PBEsol predicts that orthorhombic RuCr3Mo2Mn2 in Pmmm (at 9 gigapascals) has a maximum first-shell bond length around manganese of 2.935 Å and a (V − V_0)/V_0 of -3.804 %. PBEsol predicts that orthorhombic Al5Mn3 in Cmmm (+1.5% (001) biaxial strain) has a maximum first-shell bond length around manganese of 2.760 Å and a strain component in the direction normal to (001) of -1.266 %. r2SCAN gives monoclinic Ni2Mn in C2/m (+2.25% uniaxial deformation along [010]) a maximum first-shell bond length around manganese of 2.585 Å. r2SCAN gives monoclinic Mn4P3 in C2/m (at 9 gigapascals) a maximum first-shell bond length around manganese of 2.531 Å and a (V − V_0)/V_0 of -10.21 %. r2SCAN gives orthorhombic Mn6B2Si in Immm a maximum first-shell bond length around manganese of 2.680 Å. PBEsol predicts that orthorhombic Al2Fe3Mn in Cmmm (at 4 gigapascals) has a maximum first-shell bond length around manganese of 2.429 Å and a (V − V_0)/V_0 of -1.834 %. r2SCAN predicts that CrMn3Ni2 in Amm2 (at 12 GPa) has a maximum first-shell bond length around manganese of 2.497 Å and a (V − V_0)/V_0 of -3.884 %. rVV10 predicts that monoclinic C4MnNS5 in C2/c (at 2 gigapascals) has a maximum first-shell bond length around manganese of 1.840 Å and a (V − V_0)/V_0 of -12.38 %. r2SCAN predicts that orthorhombic ordered MnSe0.5Te0.5 in Pmmn (+2% (001) biaxial strain) (remark: not the ground state) has a maximum first-shell bond length around manganese of 2.968 Å and a strain component in the direction normal to (001) of -1.334 %. PBEsol gives orthorhombic Fe3Mn13 in Amm2 (+2.4% (100) biaxial strain) (remark: doubtful) a maximum first-shell bond length around manganese of 2.535 Å and a strain component in the direction normal to (100) of -2.524 %. r2SCAN predicts that monoclinic Ga2Mn2Sc2C in C2/m (-1.6% (001) biaxial strain) has a maximum first-shell bond length around manganese of 1.818 Å and a strain component in the direction normal to (001) of 1.231 %. r2SCAN gives orthorhombic FeMnGe in Pmmn (at 4 gigapascals) a maximum first-shell bond length around manganese of 3.138 Å and a (V − V_0)/V_0 of -2.893 %. r2SCAN gives orthorhombic Sn6Mn in Cmcm (at 4 gigapascals) a maximum first-shell bond length around manganese of 3.248 Å and a (V − V_0)/V_0 of -6.562 %. PBEsol predicts that orthorhombic Al4PdNiMn2 in Pmmm (+3% (001) biaxial strain) has a maximum first-shell bond length around manganese of 3.298 Å and a strain component in the direction normal to (001) of -2.287 %. PBEsol predicts that orthorhombic Ir2MnTa in Pmmm (+1.5% (001) biaxial strain) (remark: not the ground state) has a maximum first-shell bond length around manganese of 2.746 Å and a strain component in the direction normal to (001) of -1.556 %. PBEsol predicts that orthorhombic Au5Mn in Pmmn (-1.2% (100) biaxial strain) has a maximum first-shell bond length around manganese of 2.911 Å and a strain component in the direction normal to (100) of 2.081 %.